Within r²SCAN+rVV10, a substrate-free ZrO2 film with a thickness of 6 cation layers, cut parallel to the (111) plane of the polar Pca21 crystal (P ∥ c, 1 × (OH⁻ at +P, H⁺ at −P), 2 Gd_Zr + 1 V_O per 46 Å² cell, dopants in the −P surface cation layer) (remark: not checked against measurements; includes a lasting rearrangement of the host) is found to have a doping reaction energy (reactant: bixbyite Gd2O3, by-product: monoclinic ZrO2) of -0.497 eV per Gd.